mono-F-terminated Ge(111), one F per top-layer Ge, etch step (*Ge)3GeF + H2O(g) + H2O(g) → (*Ge)3Ge(OH) + HF(g) + H2O(g) (H2O replacing F, with a second H2O as the proton's relay), 1.25 nm² surface cell | transition-state theory on HSE06-D3(BJ)//r²SCAN+rVV10 (remark: r2SCAN+rVV10 missed its lab check on barriers; the products lie above the transition state) | log10 of the rate constant (s⁻¹) from the adsorbed state at 25 °C: 9.8 | log10 of the rate constant (s⁻¹) from the adsorbed state at 250 °C: 11.1 | log10 of the rate constant (s⁻¹) from the adsorbed state at 600 °C: 11.7
(110) CuCl surface, reaction Cu* + Cl* + CH3SH(g) → Cu(SCH3)* + HCl(g) at a top Cu atom (originally bonded to 3 Cl), 1.60 nm² surface cell | rev-vdW-DF2//r²SCAN+rVV10 (remark: not checked against measurements; the whole slab distorted, so it may not be the real surface) | reaction energy for uptake of the ligand: -0.48 eV
alpha-alumina, nickel at an interstitial site (Ni_i), charge +1, spin 1/2, about Ci symmetry, nucleus: Al with 6 O at 1.83 to 2.03 Å, 2.81 Å from the atom with the most spin, mean of 2 alike | r²SCAN on HSE06 geometries (remark: the isotropic part lacks core polarization) | ²⁷Al isotropic hyperfine coupling constant: -1.28 MHz | axial part b of the aluminum-27 hyperfine interaction (A∥ = A_iso + 2b): 0.84 MHz
β-silicon nitride (P6_3/m, No. 176), hafnium–oxygen complex (Hf_Si–O_i), ground-state configuration in each charge state | DFT-HSE06 (remark: not checked against measurements) | ΔEf (q = 0) at a hydrostatic volume change ΔV/V0 = -1.5%: 343 meV | ΔEf (q = 0) at a hydrostatic volume change ΔV/V0 = +1.5%: -338 meV | change in defect formation energy at -2% biaxial strain in the (001) plane for charge state 0: 518 meV | change in defect formation energy at +2% biaxial strain in the (001) plane for charge state 0: -573 meV | change in defect formation energy at -1% strain under uniaxial stress along [100] for charge state 0, most favorable orientation: 36 meV | change in defect formation energy at +1% strain under uniaxial stress along [100] for charge state 0, most favorable orientation: -116 meV
proton dissociation step [Au(C3H3O4)(H2O)3]^2+ <=> [Au(C3H3O4)(OH)(H2O)2]^+ + H^+ in water, ligand, in any protonation state: malonate | ωB97M-V/SMD//B3LYP-D4 with 12 explicit outer waters plus a DLPNO-CCSD(T) correction found without them (remark: the same calculation in ωB97M-V/SMD missed its lab check; the method's mean absolute error on like measurements is 1.9 log units; a species may have a lower form) | acid dissociation constant (pKa) at 25 °C: -4.8
amorphous gallium-zinc oxide (1:1 Ga:Zn), Zn atom (bonded to 4 O at 1.87 to 1.99 Å), quenched sample no. 6, free of defects | DFT-r2SCAN (remark: such values missed their lab check; a learned potential made the glass) | ⁶⁷Zn quadrupole coupling constant (C_Q): -16.5 MHz | electric-field-gradient (EFG) asymmetry η: 0.35
Hf–O bond cleavage by HCl in the hafnium silicate cluster model Hf(OH)3-OSi(OH)3 in aqueous solution, 3 extra explicit H2O, [preassociated etchant] = 1 M, via initial coordination of the entering group to the metal | B3LYP-D4/C-PCM (remark: this method missed its lab check; the metal has fewer neighbors than in many solids, so may react far more easily than its film; the metal may hold too few waters; ωB97M-V's barriers on metals are below measured ones; forms with a further bridge, which can be much lower, were left out) | G(top) − G(bottom) at 25 °C for the two points that set the ωB97M-V barrier: 83.4 kJ/mol
antipolar orthorhombic (Pbca) ZrO2 with N on 1.56% of the anion sites and Cl on 1.56% of the anion sites, no external stress, supercell composition Zr32O62NCl | DFT-PBEsol (remark: not checked against measurements) | energy relative to the polar o-phase (Pca2_1): -11.8 meV per formula unit
amorphous Ga-Zn oxide (Ga:Zn = 2:1), Zn atom (bonded to 4 O; 3.31 Å from the defect) at interstitial H (charge -1; as a hydroxyl; nearest metals Ga at 2.4 Å, Zn at 2.5 Å, Ga at 2.7 Å, Zn at 2.8 Å and Ga at 2.9 Å) | HSE06 on r²SCAN geometries (remark: such values missed their lab check; a learned potential made the glass; metals trap two of the electrons; includes a lasting rearrangement of the glass) | ⁶⁷Zn quadrupole coupling constant (C_Q): 13.8 MHz
amorphous multicomponent oxide with In, Ga and Zn cations in a mole ratio of 2:1:3, O atom (bonded to 2 In and 2 Zn; 3.03 Å from the defect) at an O vacancy (charge 0; the missing O was bonded to 2 In and 1 Zn; nearest metals Zn at 1.3 Å, In at 2.1 Å, In at 2.2 Å, Ga at 2.9 Å and Ga at 3.0 Å) | DFT-r2SCAN (remark: such values missed their lab check; a learned potential made the glass) | ¹⁷O quadrupolar coupling constant C_Q: 3.73 MHz | electric-field-gradient (EFG) asymmetry η: 0.40
GaH2F + BH3 → GaH3 + BH2F (gas-phase ligand exchange) | ωB97X-D3(BJ) | length of the reacting Ga–F bond in the first reactant: 1.76 Å | Mayer bond order of the reacting Ga-F bond in the first reactant: 0.95 | net charge on the Ga atom in reactant 1 by Hirshfeld partitioning: 0.54 e | separation between the B and H atoms of the second reactant's reacting bond: 1.20 Å | Mayer bond order in reactant 2 of the B–H bond involved in the reaction: 0.98 | Hirshfeld charge of the boron atom in the second reactant: 0.18 e
bare (10-10) face of AlN, C atom (bonded to 2 F and 2 C; one of 4 alike) of intact adsorbed octafluorocyclobutane, coverage = 1.08/nm2 | HSE06 ΔSCF on r²SCAN+rVV10 geometries (remark: its lab check passed, but had no case like this; less sure, as electrons probably drifted into a level that the hole pulls down) | EB(C 1s) (adsorbate-free surface E_vac = 0, calibrated to one experimental line): 296.72 eV
gaseous AsFCl2, name: dichlorofluoroarsine | binary-encounter-Bethe (BEB) theory on G0W0 levels//ωB97X-D3(BJ) (remark: not checked against measurements) | electron energy at the ionization cross section maximum: 75 eV
a 2-atom Co cluster on Si(100)-(2×1), with one Cl on each dimer atom, lowest form found, including any reaction with the surface | rev-vdW-DF2 (remark: the same calculation in r2SCAN+rVV10 missed its lab check; an atom lies within the surface; the lowest form lies wholly beneath the top layer; it reacts with the surface, and a lower structure may well be missing) | energy per atom to break the cluster up completely into isolated adatoms on the surface: 0.13 eV | E/atom above the bulk metal: 1.01 eV | cluster binding energy per atom with respect to atoms in vacuum (> 0 if bound): 4.16 eV
cubic aluminum arsenide, silicon–vacancy complex (SiAl–VAl), q = -2, point group Cs | PBEsol at r²SCAN's lattice | mean Si–As distance over 4 neighbors of the defect Si atom in a 64-site cell with one k-point: 2.409 Å
amorphous indium-gallium oxide (1:5 In:Ga), O atom (bonded to 4 Ga; to 3 Ga without the defect; 2.89 Å from the defect) at an O vacancy holding one H (charge -1; as H on metal; the missing O was bonded to 1 In and 2 Ga; nearest metals Ga at 1.7 Å, In at 1.9 Å, Ga at 2.1 Å, Ga at 3.1 Å and Ga at 3.6 Å) | LAK on r²SCAN geometries (remark: such values missed their lab check; a learned potential made the glass; metals trap two of the electrons, and in HSE06 such forms are almost never as stable as charge +1) | ¹⁷O quadrupolar coupling constant C_Q: -2.65 MHz